InN in the P63mc structure containing 4.5×10²⁰ oxygen impurities per cubic centimeter on 1.39% of the nitrogen lattice positions, periodic array of neutral dopants, at the undoped r2SCAN lattice, no spin-orbit coupling by LAK on r2SCAN geometries (remark: not checked against measurements) → number of free electrons per dopant atom 1
InGaZnO4 (R3m) with La on 6.25% of the Zn sites (7.7×10²⁰ cm⁻³), crystal with Ga and Zn in separate layers, periodic array of neutral dopants, at the undoped r2SCAN lattice, no spin-orbit coupling by LAK on r2SCAN geometries (remark: not checked against measurements) → number of free electrons per dopant atom 1